First-principles data

C11H18N2O2 (space group P-1) / HSE / calculated band gap 5.90 eV